We ran RPBE on r2SCAN+rVV10 geometries on single Mn atom on freestanding h-BN monolayer with a 21.8° tilt grain boundary of pentagon-heptagon (5-7) pairs containing N-N bonds (remark: the same calculation in r2SCAN+rVV10 missed its lab check) and found that its binding energy at the global-minimum site with respect to the free atom, positive if bound is 0.97 eV, its ΔETS for atom permeation, referenced to the gas-phase atom is 1.19 eV, its most favorable site energy, adatom on the perfect sheet as reference is -1.04 eV and its energy difference between the penetration transition state and an adatom on the pristine sheet, positive if the transition state is higher is 1.12 eV.

When a pair of substitutional aluminum atoms on the Cu sublattice of Cu (Fm3̄m) (108-site supercell, pair separation 2.70 Å, lattice-site separation 2.53 Å, 4 common host neighbors) is calculated with RPBE on rescaled r2SCAN geometries (remark: the same calculation in r2SCAN missed its lab check on indium's pairs in Cu and Ag), the E_bind (> 0 attractive, < 0 repulsive) is -0.146 eV.